{"formula": "ordered Hg0.75Zn0.25S", "sg": "Pmn21", "xc": "strained cells' levels (r2SCAN, without spin-orbit coupling)", "holes' deformation potential [eV]": 2.9}
{"formula": "NbNpO6", "sg": "P-1", "case": "no spin", "xc": "r²SCAN", "formation energy [eV/atom]": -2.67}